Calculated properties

- AlGaIn2N4 (space group P3m1, trigonal), under 12 GPa: LDA computed band-gap energy 0.8 eV
- Pb2Sr2O3S (space group Fmm2, orthorhombic), +1.6% (001) biaxial strain, out-of-plane dimension fixed: HSE06@PBE computed band-gap energy 1.2 eV